Simulation summary

At the DFT-r2SCAN level, an O atom (bonded to 1 In, 1 Ga and 1 Zn; 2.80 Å from the defect) at an O vacancy (charge 0; the missing O was bonded to 2 In and 1 Ga; nearest metals In at 1.0 Å, In at 2.2 Å, Ga at 2.9 Å, Ga at 3.4 Å and Zn at 3.7 Å) in amorphous InGaZnO4 (cooled at 270 K/ps) (remark: not checked against measurements; a learned potential made the glass; the structure isn't a minimum in HSE06; with the core hole its sign may differ) shows an initial-state contribution to the O 1s binding energy shift from the average over O atoms in the defect-free film of -0.07 eV and an O 1s binding energy shift in the initial-state approximation, relative to the same atom without the defect of -0.26 eV.